Calculated properties

Q: What does r2SCAN give for CrGa4 [Im-3m]?
A: The pressure derivative of the highest mode frequency is 6.2 cm-1/GPa, the mode Grüneisen parameter γ of the highest optical phonon is 1.84, the lowest Grüneisen parameter among modes from 50 cm-1 upward is -1.0 and the incompressibility is 100 GPa.

Task: estimate the r2SCAN result for Na2C3O2 [C2/c].
Answer: u_rms(Na) along a at 298 K 0.154 Å, r.m.s. amplitude of vibration of sodium parallel to the b axis at 298 K 0.127 Å, 298 K rms displacement ⟨u_c²⟩^(1/2) of sodium atoms 0.144 Å, u_rms(C) along a at 298 K 0.144 Å, r.m.s. amplitude of vibration of carbon parallel to the b axis at 298 K 0.102 Å and 298 K rms displacement ⟨u_c²⟩^(1/2) of carbon atoms 0.136 Å

Task: estimate the r2SCAN result for Nb4AuIn [Cmmm].
Answer: superconducting Tc for a Coulomb pseudopotential of 0.10 1.4 K and superconducting Tc for a Coulomb pseudopotential of 0.16 0.29 K

Q: What does r2SCAN+SOC give for electrons in the conduction band of W2MoSe4S2 [P3m1] (remark: The undoped crystal's own electrons and holes change the coefficient by 10 μV/K or more up to 10¹⁸ per cm³ at 600 K and up to 10¹⁹ at 900 K, and the second set's often at heavier doping and lower temperature too. Those values hang on the gap, and on giving electrons and holes the same relaxation time. r2SCAN usually makes a gap too narrow. HSE06 gives these bands a gap of 0.84 eV)?
A: The S (300 K, doping 1e+18 cm⁻³) is -464 μV/K, the S (300 K, doping 1e+19 cm⁻³) is -266 μV/K, the S (300 K, doping 1e+20 cm⁻³) is -82 μV/K and the S (300 K, doping 1e+21 cm⁻³) is -38 μV/K.